DFT results

a mean-field microkinetic model on rev-vdW-DF2 (worse than guessing on published processes) gives thermal ALD of Rh on Rh(111) from Rh(CH2CHCH2)(CO)2, then NH3 (doses: 10 Pa for 2 s then 100 Pa for 10 s, with 5 s purges) (remark: this model missed its lab check; the model has no sink for the precursor's carbon, so any that stays limits growth; by-products leave only because the model's crowding weakens their binding; unlimited, CVD-like growth from an endless supply of gas, with solid C favoured) a net Rh growth per cycle (300 °C) of 13 atoms/nm² and a net Rh growth per cycle (400 °C) of 300 atoms/nm².

PBE0-D3(BJ)//ωB97X-D3(BJ) predicts that the gas-phase abstraction Rh(Me-amd)(CO)2 + OH → Rh(CH3NC(CH3)NCH2)(CO)2 + H2O (Me-amd: N,N'-dimethylacetamidinate) (remark: the same calculation in ωB97M-V missed its lab check on transition metals' reaction enthalpies) has a reaction enthalpy at 298 K of -134.5 kJ/mol.

RPBE + transition-state theory with r2SCAN vibrations predicts that the Si adatom on Fe2P-structured Pd2Si(11-21) with mixed Pd–Si termination (top atoms shifted to the lowest form found in the cut's own cell) (remark: the same calculation in r2SCAN missed its lab check on pure metals' adatoms; the vibrations may not be converged with the k-points; the crystal distorts easily, so it may depend on the cell; may be far off, as the crystal is nearly unstable; the path runs obliquely to this direction) has a log10 of the defect's own diffusion coefficient in cm²/s at 300 °C (across [11-2]) of -7.0, a log10 of the surface mass-transport diffusivity δD in cm³/s at 100 °C (across [11-2], stoichiometric crystal) of -29.1, a log10 of the surface mass-transport diffusivity δD in cm³/s at 300 °C (across [11-2], stoichiometric crystal) of -22.5 and a log10 of the surface mass-transport diffusivity δD in cm³/s at 400 °C (across [11-2], stoichiometric crystal) of -20.8.

r2SCAN ΔSCF on r2SCAN+rVV10 geometries predicts that an F atom (bonded to Ta; F-Ta 1.84 Å) of intact adsorbed TaF5 on bare Cu(111) (coverage 1.14 per nm²) (remark: not checked against measurements) has an initial-state part of the F 1s shift (relative to F bonded to Ta in gaseous TaF5, 1.84 Å from its heavy neighbour, after adding the adsorbate-free surface's work function) of -0.51 eV.

LAK on r2SCAN geometries gives a Ga atom (bonded to 4 O; 2.66 Å from the defect) at interstitial H (charge -1; as a hydroxyl; nearest metals Zn at 2.7 Å, Ga at 2.7 Å, Zn at 2.7 Å, In at 2.8 Å and In at 3.0 Å) in a-InGaZnO (In:Ga:Zn = 4:2:3) (remark: such values missed their lab check; a learned potential made the glass; metals trap two of the electrons, and in HSE06 such forms are almost never as stable as charge +1; includes a lasting rearrangement of the glass; the sign means little, as η is near 1) a quadrupole coupling C_Q of ⁷¹Ga of 23.2 MHz.

transition-state theory on rev-vdW-DF2//r2SCAN+rVV10 gives the reaction O-[C4H12NSi]* + Ru(EtCp)(NC4H4) → O-Ru(NC4H4)* + [C4H12NSi]EtCp (Ru(EtCp)(NC4H4) = (ethylcyclopentadienyl)(pyrrolyl)ruthenium) at a full inhibitor layer of bis(dimethylamino)dimethylsilane (bound by SiMe2(NMe2)2 + H* → SiC4H12N* + C2H7N; 2.1 per nm²) on amorphous SiO2 with 4.1 OH per nm² (1.45 nm² cell, gas at 10 Pa) (remark: not checked against measurements; a higher saddle may lie on the way; from a constrained structure, not a true saddle; one patch of a glass that a learned potential made; the slab has a lower form; with estimated vibrations) a log10 of the rate constant of the reaction from the adsorbed state in s⁻¹ (250 °C) of -22.8.

HSE06 on r2SCAN geometries gives glide on (111) with slip vector 1/2[1-10] in ZnTe (zinc telluride) [F-43m] (in the glide set) (remark: not checked against measurements) a unstable stacking fault energy (also relaxed sideways) of 612 mJ/m².

CCSD(T)//ωB97X-D3(BJ) gives WI2 → WI + I (gas phase) (remark: not checked against measurements) a bond dissociation energy at 0 K of 3.14 eV.

HSE06 hybrid DFT predicts that interstitial carbon near the 4H-SiC(11-20)/SiO2 interface (0.8 Å into the amorphous SiO2 from interface 1, bonded to 1 C + 1 O at charge +2, bonded to 1 C + 1 O + 1 Si at charge 0) (remark: one site in one model; a metastable level; this method missed its lab check; includes rebonding) has a vertical level above valence band of 4H-SiC (charge +1 to 0) of 3.31 eV, a relaxation energy after the vertical transition (charge +1 to 0) of 2.69 eV, a vertical level above valence band of 4H-SiC (charge 0 to +1) of -0.14 eV, a relaxation energy after the vertical transition (charge 0 to +1) of 0.76 eV and a mass-weighted displacement ΔQ between the charge states (+1/0) of 4.7 amu^½ Å.

rev-vdW-DF2 gives BHCl2/W(110) a zero-point energy change on adsorption of 0.01 eV, a net Bader charge on the adsorbate of -0.82 e, a work function change on adsorption (one adsorbate per 1.14 nm²) of -0.24 eV and a highest harmonic wavenumber of the adsorbate of 1919 cm-1.

LC-ωPBE-D3(BJ)/SMD//B3LYP-D4 gives the aqueous cleavage of the Ge-H bond of GeH(GeH3)2-H (a cluster model of germanium) by HO2⁻ (keeping its O-O bond) (3 further explicit waters, etchant at 1 mol/L, an alternative to the lowest path found, direct path with no adduct) (remark: this method missed its lab check; ωB97M-V's barriers for Ge and SiGe are far above those from measured etch rates) a Gibbs energy barrier at 25 °C (largest rise from the reactants or any minimum reached first) of 139.6 kJ/mol.

DFT (PBEsol) predicts that HfO2 (polar orthorhombic Pca2₁) doped with Mg on 3.12% of the cation sublattice and charge-balanced by vacancies on 1.56% of O sites ((001) film at +3% biaxial strain, one quasi-random Hf31MgO63 cell, single domain, axis 1 the long one and 3 along the polarization as counted from fluorite) (remark: not checked against measurements) has a piezoelectric constant e33 of -2.35 C/m², a piezoelectric constant e31 of -3.97 C/m², a piezoelectric constant e32 of -2.21 C/m², a piezoelectric constant e15 of -0.80 C/m² and a piezoelectric constant e24 of 0.29 C/m².

optB88-vdW//rev-vdW-DF2 predicts that the H-transfer step from adsorbed CH2CH to the Pt(111) surface, CH2CH* → C2H2* + H* (remark: the same calculation in rev-vdW-DF2 missed its lab check) has an activation barrier from the adsorbed reactant of 0.88 eV.

HSE06 on r2SCAN geometries predicts that a Zn atom (bonded to 4 O; 3.99 Å from the defect) at an O vacancy holding two H (charge 0; as two H on metals; the missing O was bonded to 1 In, 1 Ga and 2 Zn; nearest metals Ga at 1.9 Å, Zn at 2.1 Å, Zn at 3.1 Å, In at 3.3 Å and In at 3.4 Å) in a-InGaZnO4 (cooling rate 270 K/ps) (remark: such values missed their lab check; a learned potential made the glass; includes a lasting rearrangement of the glass) has a quadrupole coupling C_Q of ⁶⁷Zn of -15.7 MHz.

ωB97X-D3(BJ) predicts that the gas-phase oxidative addition Rh(C2H4)(acac) + NH3 → RhH(C2H4)(acac)(NH2) (acac: acetylacetonate) has a reaction entropy at 298 K and 1 bar of -152.4 J/(mol K) and a zero-point contribution to the reaction enthalpy of 3.6 kJ/mol.

ωB97M(2)//PBE0-D3(BJ) predicts that the gas-phase reaction Mg(NMe2)2 → MgH(NMe2) + MeN=CH2 (remark: not checked against measurements; the saddle lies below the separated products) has an activation enthalpy at 298 K (one step) of 125.2 kJ/mol.

B3LYP-D4/C-PCM gives the third transition state in the aqueous cleavage of the Si-O bond of SiH(OH)2-OSiH3 (a cluster model of hydrogen silsesquioxane) by HF (3 further explicit waters, etchant at 1 mol/L, associative path; at this point: Si-O breaks) a Si-O distance (bond to the leaving group) of 2.279 Å and a magnitude of the imaginary frequency of 80 cm-1.

r2SCAN+rVV10 predicts that Ta(NMe2)5 adsorbed on bare Mo(110) (coverage 0.89 per nm², intact) (remark: this method missed its lab check; partly dissociated, with a bond stretched by over 18%; at best metastable, as a reacted form is lower in r2SCAN+rVV10) has an adsorption energy (negative if bound) of -2.59 eV.

LC-ωPBE-D3(BJ)/SMD//B3LYP-D4 gives the attack of HF2⁻ on Si(OH)3-CH2SiH3 (a cluster representing SiC or SiCO) with Si–C cleavage in water (6 further explicit waters, etchant at 1 mol/L, associative path) (remark: this method missed its lab check) a Gibbs energy of the reactant complex relative to the separated reactants (25 °C) of 14.2 kJ/mol, a Gibbs energy of the first transition state relative to the separated reactants (Si-F forms, 25 °C) of 69.7 kJ/mol, a Gibbs energy of the intermediate relative to the separated reactants (adduct, 25 °C) of 54.3 kJ/mol, a Gibbs energy of the second transition state relative to the separated reactants (Si-C breaks and 3 H transfers, 25 °C) of 162.7 kJ/mol and a Gibbs energy of the product complex relative to the separated reactants (25 °C) of -70.8 kJ/mol.

one-shot HSE06 on r2SCAN+rVV10 orbitals and geometries gives a free-standing (110) film of 8 cation layers cut from monoclinic (P21/c) ZrO2 (with 1 × (O replaced by 2 F) on each face per 39 Å² cell) (remark: not checked against measurements; the k-mesh can miss a band edge) an ionisation energy (mean of both faces) of 9.04 eV, an electron affinity (mean of both faces) of 3.58 eV and a computed band gap (counting any surface states) of 5.45 eV.

PBE0-D3(BJ) predicts that gaseous Co(dmae)2 (dmae: 2-dimethylaminoethoxo) has a dipole moment of 0.02 D, a HOMO energy of -5.16 eV, a computed HOMO-LUMO gap of 4.97 eV, a zero-point energy of 767.1 kJ/mol, a standard entropy at 298 K of 496 J/(mol K) and a harmonic wavenumber of the strongest infrared band of 3016 cm-1.

r2SCAN+rVV10 gives Mn-substituted Pbca HfO2 (antipolar orthorhombic), Mn/(all cations) = 6.25%, compensating O vacancy site fraction = 3.12% (stress-free, one quasi-random Hf30Mn2O62 cell) a volume per cation site of 32.95 Å³ and a net spin moment of the cell (from a start with parallel spins) of 10 μB.

rev-vdW-DF2 gives the cleavage of adsorbed Ti(CH3)Cl3 into adsorbed Ti(CH3)Cl2 and one Cl adatom on the Si-terminated (021) face of TiSi2 in the C49 structure (lattice constants ordered a < c < b) (remark: this method puts whole depositions too far uphill; the surface itself rearranges) a reaction energy (each species adsorbed separately) of -1.47 eV.

LAK on r2SCAN geometries gives an In atom (neighbours O at 2.02, 2.10, 2.20, 2.37 and 2.42 Å; nearest metal Zn at 3.15 Å; 2.07 Å from the defect) at an O vacancy (charge +2; the missing O was bonded to 2 In and 1 Zn; nearest metals In at 2.1 Å, In at 2.4 Å, Zn at 2.7 Å, Ga at 3.1 Å and Zn at 3.4 Å) in a-InGaZnO (In:Ga:Zn = 2:1:2) (remark: such values missed their lab check, which had only other elements; a learned potential made the glass) a quadrupole coupling C_Q of ¹¹⁵In of -317 MHz and a field-gradient asymmetry η of 0.63.